compound; case; method; remark; result
hydroxylated monoclinic ZrO2(-111), with 4.5 bridging OH per nm², carrying the product of Ru(dmbd)(CO)3 → Ru(dmbd)(CO)2* + CO; reaction Ru(dmbd)(CO)2* + H2 → RuH(CO)2(dmbd·H)*, cell footprint 1.33 nm², gas pressure set to 10 Pa; transition-state theory on ωB97M-V//r²SCAN+rVV10; "not checked against measurements; an unconfirmed saddle; the product can fall back, so it assumes a further step that takes 1 s; with estimated vibrations"; "common logarithm of the net per-site reaction rate in s⁻¹ at 150 °C, competition from other reactions ignored -15.4; common logarithm of the net per-site reaction rate in s⁻¹ at 250 °C, competition from other reactions ignored -14.4; common logarithm of the net per-site reaction rate in s⁻¹ at 350 °C, competition from other reactions ignored -13.8; common logarithm of the net per-site reaction rate in s⁻¹ at 450 °C, competition from other reactions ignored -13.3"
disordered RuO2 adlayer on Ru(0001) with surface OH coverage of 3.8 per nm² (model of native RuOx on Ru); reaction O-H* + Mo(NtBu)2(NMe2)2 → O-Mo(NtBu)(NHtBu)(NMe2)2* (Mo(NtBu)2(NMe2)2 = bis(tert-butylimido)bis(dimethylamido)molybdenum), cell footprint 1.57 nm², gas pressure set to 10 Pa; transition-state theory on rev-vdW-DF2//r²SCAN+rVV10; "this method missed its lab check on sticking probabilities; a structure isn't fully relaxed; includes a change of the surface's moments; its electronic state is in doubt; one patch of a glass that a learned potential made; the product can fall back, so it assumes a further step that takes 1 s; with estimated vibrations"; "common logarithm of the net per-site reaction rate in s⁻¹ at 150 °C, competition from other reactions ignored -5.5; common logarithm of the net per-site reaction rate in s⁻¹ at 250 °C, competition from other reactions ignored -4.5; common logarithm of the net per-site reaction rate in s⁻¹ at 350 °C, competition from other reactions ignored -3.9; common logarithm of the net per-site reaction rate in s⁻¹ at 450 °C, competition from other reactions ignored -5.0"
clean W(110) surface; "reaction Ru(tmm)(CO)3 → C7H5O3Ru* + H* (by C-H scission; Ru(tmm)(CO)3 = tricarbonyl(trimethylenemethane)ruthenium) at a full inhibitor layer of butanethiol (bound by BuSH → C4H9S* + ½ H2; 6.1 per nm²), cell footprint 1.48 nm², gas pressure set to 10 Pa"; transition-state theory on rev-vdW-DF2//r²SCAN+rVV10; "not checked against measurements; a structure isn't fully relaxed; from a constrained structure, not a true saddle; the final products' energy is unknown; with estimated vibrations"; "common logarithm of the net per-site reaction rate in s⁻¹ at 150 °C, competition from other reactions ignored -56.1; common logarithm of the net per-site reaction rate in s⁻¹ at 250 °C, competition from other reactions ignored -46.0; common logarithm of the net per-site reaction rate in s⁻¹ at 350 °C, competition from other reactions ignored -39.1"
bare Ru(0001); "reaction HfCp(NMe2)3 → Hf(C5H5)(NMe2)2* + NMe2* (HfCp(NMe2)3 = (cyclopentadienyl)tris(dimethylamido)hafnium) at a full inhibitor layer of octylphosphonic acid (bound by OctPO3H2 → PC8H18O3* + ½ H2; 5.7 per nm²), less one molecule per cell,, 1.57 nm² cell, gas at 10 Pa"; transition-state theory on rev-vdW-DF2//r²SCAN+rVV10; "not checked against measurements; a surface atom is drawn up, over an unknown barrier; from a constrained structure, not a true saddle; the final products' energy is unknown; the reference layer relaxed to a lower form; with estimated vibrations"; "common logarithm of the net per-site reaction rate in s⁻¹ at 150 °C, competition from other reactions ignored -95.8; common logarithm of the net per-site reaction rate in s⁻¹ at 250 °C, competition from other reactions ignored -78.8; common logarithm of the net per-site reaction rate in s⁻¹ at 350 °C, competition from other reactions ignored -67.2"
amorphous Al2O3 with 7.2 OH per nm²; "reaction [C5H7O2]* + MoO2Cl2 → Cl* + [C5H7O2]MoO2Cl* at a full inhibitor layer of acetylacetone (enol) (bound by Hacac + OH* → C5H7O2* + H2O; 3.6 per nm²), less one molecule per cell,, 1.11 nm² cell, gas at 10 Pa"; transition-state theory on optB88-vdW//r²SCAN+rVV10; "not checked against measurements; a surface atom is drawn up, over an unknown barrier; from a constrained structure, not a true saddle; one patch of a glass that a learned potential made; the product can fall back, so it assumes a further step that takes 1 s; the slab has a lower form; the top may be a constrained point on the way into the layer; with estimated vibrations"; common logarithm of the net per-site reaction rate in s⁻¹ at 550 °C, competition from other reactions ignored -12.7
amorphous MoO3 with 4.1 OH per nm² (a model of molybdenum's native oxide); "reaction Ru(EtCp)2 → C14H17Ru* + H* (by C-H scission, and then H2O leaves to the gas; Ru(EtCp)2 = bis(ethylcyclopentadienyl)ruthenium) at a full inhibitor layer of butanethiol (bound by BuSH + OH* → C4H9S* + H2O; 4.1 per nm²), less one molecule per cell,, 1.46 nm² cell, gas at 10 Pa"; transition-state theory on r²SCAN+rVV10; "not checked against measurements; one patch of a glass that a learned potential made; the product can fall back, so it assumes a further step that takes 1 s; with estimated vibrations"; "common logarithm of the net per-site reaction rate in s⁻¹ at 150 °C, competition from other reactions ignored -14.7; common logarithm of the net per-site reaction rate in s⁻¹ at 250 °C, competition from other reactions ignored -13.9; common logarithm of the net per-site reaction rate in s⁻¹ at 350 °C, competition from other reactions ignored -13.8"
amorphous SiO2 with 4.1 OH/nm²; "reaction [C6H5O]* + Ru(EtCp)2 → EtCp* + [C6H5O]Ru(EtCp) (Ru(EtCp)2 = bis(ethylcyclopentadienyl)ruthenium) at a full inhibitor layer of phenol (bound by phenol + OH* → C6H5O* + H2O; 4.1 per nm²), cell footprint 1.45 nm², gas pressure set to 10 Pa"; transition-state theory on HSE06-D3(BJ)//r²SCAN+rVV10; "not checked against measurements; from a constrained structure, not a true saddle; one patch of a glass that a learned potential made; the final products' energy is unknown; the slab has a lower form; with estimated vibrations"; "common logarithm of the net per-site reaction rate in s⁻¹ at 150 °C, competition from other reactions ignored -65.7; common logarithm of the net per-site reaction rate in s⁻¹ at 250 °C, competition from other reactions ignored -53.7; common logarithm of the net per-site reaction rate in s⁻¹ at 350 °C, competition from other reactions ignored -45.6"
bare Co(0001); "reaction [C5H14NSi]* + CoCp(CO)2 → C5H5* + [C5H14NSi]Co(CO)2* (CoCp(CO)2 = dicarbonyl(cyclopentadienyl)cobalt) at a full inhibitor layer of (dimethylamino)trimethylsilane (bound by SiMe3(NMe2) → SiC5H14N* + ½ H2; 2.0 per nm²), 1.47 nm² cell, gas at 10 Pa"; transition-state theory on rev-vdW-DF2//r²SCAN+rVV10; "not checked against measurements; from a constrained structure, not a true saddle; with estimated vibrations"; "common logarithm of the net per-site reaction rate in s⁻¹ at 150 °C, competition from other reactions ignored -23.5; common logarithm of the net per-site reaction rate in s⁻¹ at 250 °C, competition from other reactions ignored -16.5; common logarithm of the net per-site reaction rate in s⁻¹ at 350 °C, competition from other reactions ignored -13.3"
bare cubic TaN(100), distorted; "reaction [C2H5O]* + Hf(NMe2)4 → NMe2* + [C2H5O]Hf(NMe2)3 (Hf(NMe2)4 = tetrakis(dimethylamido)hafnium) at a full inhibitor layer of ethanol (bound by EtOH → C2H5O* + ½ H2; 7.8 per nm²), less one molecule per cell,, cell footprint 1.54 nm², gas pressure set to 10 Pa"; transition-state theory on rev-vdW-DF2//r²SCAN+rVV10; "not checked against measurements; a structure isn't fully relaxed; from a constrained structure, not a true saddle; its electronic state is in doubt; the final products' energy is unknown; the ideal slab's distortion is peculiar to this cell; with estimated vibrations"; "common logarithm of the net per-site reaction rate in s⁻¹ at 150 °C, competition from other reactions ignored -63.4; common logarithm of the net per-site reaction rate in s⁻¹ at 250 °C, competition from other reactions ignored -52.9; common logarithm of the net per-site reaction rate in s⁻¹ at 350 °C, competition from other reactions ignored -45.8"
2×1 reconstruction of Si(100) with one NH2 and one H coadsorbed on each dimer and NH2 at the same end of every dimer in a row; "reaction [C4H9S]* + HfCl4 → Cl* + [C4H9S]HfCl3 at a full inhibitor layer of butanethiol (bound by BuSH + NH2* → C4H9S* + NH3; 3.4 per nm²), less one molecule per cell,, cell footprint 1.18 nm², gas pressure set to 10 Pa"; transition-state theory on ωB97M-V//r²SCAN+rVV10; "not checked against measurements; an unconfirmed saddle; the separated products may be too high; with estimated vibrations"; "common logarithm of the net per-site reaction rate in s⁻¹ at 150 °C, competition from other reactions ignored -7.5; common logarithm of the net per-site reaction rate in s⁻¹ at 250 °C, competition from other reactions ignored -2.2; common logarithm of the net per-site reaction rate in s⁻¹ at 350 °C, competition from other reactions ignored -0.5"
amorphous HfO2 with 6.7 OH/nm²; "reaction O-H* + HfCp(NMe2)3 → O-Hf(C5H5)(NMe2)2* + HNMe2 (HfCp(NMe2)3 = (cyclopentadienyl)tris(dimethylamido)hafnium) at a full inhibitor layer of acetic acid (bound by AcOH + OH* → C2H3O2* + H2O; 6.7 per nm²), less one molecule per cell,, cell footprint 1.19 nm², gas pressure set to 10 Pa"; transition-state theory on rev-vdW-DF2//r²SCAN+rVV10; "not checked against measurements; a surface atom is drawn up, over an unknown barrier; from a constrained structure, not a true saddle; one patch of a glass that a learned potential made; other bonds change too; the inhibitors move aside, over an unknown barrier; the separated products may be too high; the top may be a constrained point on the way into the layer; with estimated vibrations"; "common logarithm of the net per-site reaction rate in s⁻¹ at 150 °C, competition from other reactions ignored -23.9; common logarithm of the net per-site reaction rate in s⁻¹ at 250 °C, competition from other reactions ignored -20.7; common logarithm of the net per-site reaction rate in s⁻¹ at 350 °C, competition from other reactions ignored -18.5"
clean TiN(100); "reaction Mo(cht)(CO)3 → C10H7MoO3* + H* (by C-H scission, on the surface's metal atoms; Mo(cht)(CO)3 = tricarbonyl(cycloheptatriene)molybdenum) at a full inhibitor layer of pyridine (bound by pyridine → C5H4N* + ½ H2; 4.5 per nm²), cell footprint 1.78 nm², gas pressure set to 10 Pa"; transition-state theory on optB88-vdW//r²SCAN+rVV10; "not checked against measurements; a higher saddle may lie on the way; its electronic state is in doubt; other bonds change too; with estimated vibrations"; "common logarithm of the net per-site reaction rate in s⁻¹ at 150 °C, competition from other reactions ignored -32.8; common logarithm of the net per-site reaction rate in s⁻¹ at 250 °C, competition from other reactions ignored -27.1; common logarithm of the net per-site reaction rate in s⁻¹ at 350 °C, competition from other reactions ignored -23.3"
clean Mo(110) surface; "reaction MoCl5 → MoCl4* + Cl* at a full inhibitor layer of (dimethylamino)dimethyl(3,3,3-trifluoropropyl)silane (bound by SiMe2(C2H4CF3)(NMe2) → SiC7H15NF3* + ½ H2; 2.0 per nm²), less one molecule per cell,, cell footprint 1.54 nm², gas pressure set to 10 Pa"; transition-state theory on r²SCAN+rVV10; "not checked against measurements; an upper limit; other bonds change too; with estimated vibrations"; "common logarithm of the net per-site reaction rate in s⁻¹ at 250 °C, competition from other reactions ignored 4.1; common logarithm of the net per-site reaction rate in s⁻¹ at 400 °C, competition from other reactions ignored 4.1; common logarithm of the net per-site reaction rate in s⁻¹ at 550 °C, competition from other reactions ignored 4.0"
clean TiSi2(001) with the C54 structure; reaction Hf(MeCp)2Me2 → Hf(MeCp)2Me* + Me* (Hf(MeCp)2Me2 = dimethylbis(methylcyclopentadienyl)hafnium), cell footprint 1.57 nm², gas pressure set to 10 Pa; transition-state theory on rev-vdW-DF2//r²SCAN+rVV10; "this method missed its lab check on sticking probabilities; includes a rearrangement of the surface; its electronic state is in doubt; other bonds change too; the product can fall back, so it assumes a further step that takes 1 s; the saddle may be that of another motion; the slab has a lower form"; "common logarithm of the net per-site reaction rate in s⁻¹ at 150 °C, competition from other reactions ignored 4.0; common logarithm of the net per-site reaction rate in s⁻¹ at 250 °C, competition from other reactions ignored 3.0; common logarithm of the net per-site reaction rate in s⁻¹ at 350 °C, competition from other reactions ignored 0.3; common logarithm of the net per-site reaction rate in s⁻¹ at 450 °C, competition from other reactions ignored -1.8"
amorphous Si3N4 with 4.3 NH2 and 4.3 NH per nm², carrying the product of N-H* + Ru(dmpd)2 → N-Ru(dmpd)* + Hdmpd; reaction Ru(dmpd)* + H2 → RuH(dmpd)* + H* (with that H on an atom that held the fragment), cell footprint 1.16 nm², gas pressure set to 10 Pa; transition-state theory on ωB97M-V//r²SCAN+rVV10; "not checked against measurements; its edge-sharing tetrahedra may be unusually reactive; one patch of a glass that a learned potential made; the precursor's own reaction is doubtful; the product can fall back, so it assumes a further step that takes 1 s; the slab has a lower form"; "common logarithm of the net per-site reaction rate in s⁻¹ at 150 °C, competition from other reactions ignored -6.4; common logarithm of the net per-site reaction rate in s⁻¹ at 250 °C, competition from other reactions ignored -7.2; common logarithm of the net per-site reaction rate in s⁻¹ at 350 °C, competition from other reactions ignored -7.8; common logarithm of the net per-site reaction rate in s⁻¹ at 450 °C, competition from other reactions ignored -8.2"
clean Pt(111) surface; "reaction [C2H3O2]* + Ru(tmm)(CO)3 → [C2H3O2]Ru(tmm)(CO)2* + CO (Ru(tmm)(CO)3 = tricarbonyl(trimethylenemethane)ruthenium) at a full inhibitor layer of acetic acid (bound by AcOH → C2H3O2* + ½ H2; 7.2 per nm²), cell footprint 1.67 nm², gas pressure set to 10 Pa"; transition-state theory on rev-vdW-DF2//r²SCAN+rVV10; "not checked against measurements; an unconfirmed saddle; with estimated vibrations"; "common logarithm of the net per-site reaction rate in s⁻¹ at 150 °C, competition from other reactions ignored -23.0; common logarithm of the net per-site reaction rate in s⁻¹ at 250 °C, competition from other reactions ignored -19.0; common logarithm of the net per-site reaction rate in s⁻¹ at 350 °C, competition from other reactions ignored -16.2"